Simulation summary

## trigonal Co2AuCuSn4 in P-3m1, (10-10) surface, 10.5 Å film
r²SCAN results
⟨d_NN⟩: 2.551 Å
extent of the slab's atomic coordinates along the surface normal: 9.145 Å
smallest interatomic separation: 2.503 Å

## rhombohedral ordered ScTe0.5S0.5 in R3m, (11-20) surface, 3.8 Å film
r²SCAN results
⟨d_NN⟩: 2.552 Å
extent of the slab's atomic coordinates along the surface normal: 3.196 Å
smallest interatomic separation: 2.449 Å

## tetragonal V2Se in P4/nmm, 2D sheet, 1 layer
r²SCAN+D3(BJ) results
⟨d_NN⟩: 2.540 Å
out-of-plane distance between the outermost atoms: 6.624 Å
a: 3.129 Å

## orthorhombic CsAgSe4 in P212121, (100) surface, 8.6 Å film
PBEsol results
⟨d_NN⟩: 2.587 Å
extent of the slab's atomic coordinates along the surface normal: 8.923 Å
smallest interatomic separation: 2.303 Å

## hexagonal RbZnP in P63/mmc, (11-20) surface, 4.1 Å film
HSE06 results
⟨d_NN⟩: 2.596 Å
extent of the slab's atomic coordinates along the surface normal: 3.961 Å
smallest interatomic separation: 2.217 Å

## TaMn5Al4 in P4/mmm, (101) surface, 11.7 Å film
PBEsol results
⟨d_NN⟩: 2.512 Å
extent of the slab's atomic coordinates along the surface normal: 11.32 Å
smallest interatomic separation: 2.426 Å

## hexagonal BaHfAu2Ga2 in P-6m2, (11-20) surface, 4.4 Å film
r²SCAN results
⟨d_NN⟩: 2.822 Å
extent of the slab's atomic coordinates along the surface normal: 2.576 Å
smallest interatomic separation: 2.672 Å

## rhombohedral Ca4RhAu3 in R-3m, (10-10) surface, 4.3 Å film
r²SCAN results
⟨d_NN⟩: 2.853 Å
extent of the slab's atomic coordinates along the surface normal: 5.084 Å
smallest interatomic separation: 2.628 Å

## MgBi2O4 in C2/m, (010) surface, 6.7 Å film
HSE06 results
⟨d_NN⟩: 2.013 Å
extent of the slab's atomic coordinates along the surface normal: 5.148 Å
smallest interatomic separation: 1.942 Å

## orthorhombic CsTlCu2Cl4 in I222, (100) surface, 11.1 Å film
r²SCAN results
⟨d_NN⟩: 2.422 Å
extent of the slab's atomic coordinates along the surface normal: 9.789 Å
smallest interatomic separation: 2.109 Å

## trigonal PdNi3In6 in P3m1, (11-20) surface, 4.4 Å film
r²SCAN results
⟨d_NN⟩: 2.638 Å
extent of the slab's atomic coordinates along the surface normal: 2.733 Å
smallest interatomic separation: 2.581 Å

## monoclinic Sr3Cr2O8 in C2, (100) surface, 12.9 Å film
r²SCAN results
⟨d_NN⟩: 1.875 Å
extent of the slab's atomic coordinates along the surface normal: 13.31 Å
smallest interatomic separation: 1.629 Å

## TaCo2Ni, thin film exposing the (0001) face, about 12 Å thick (on the ordered crystal's own axes), with Ir for the outermost Co
PBEsol results
⟨d_NN⟩: 2.500 Å
out-of-plane distance between the outermost atoms: 10.53 Å
d_NN between a substituted site and the rest of the film: 2.556 Å

## YSc5S6 in C2/m, (010) surface, 5.5 Å film
r²SCAN results
⟨d_NN⟩: 2.552 Å
extent of the slab's atomic coordinates along the surface normal: 3.900 Å
smallest interatomic separation: 2.456 Å

## tetragonal Cs2N3Br in P4/mbm, (100) surface, 6.3 Å film
HSE06 results
⟨d_NN⟩: 2.226 Å
extent of the slab's atomic coordinates along the surface normal: 4.582 Å
smallest interatomic separation: 1.162 Å

## Sc4ZrAg5 in P4/mmm, (110) surface, 9.5 Å film
r²SCAN results
⟨d_NN⟩: 2.845 Å
extent of the slab's atomic coordinates along the surface normal: 7.385 Å
smallest interatomic separation: 2.798 Å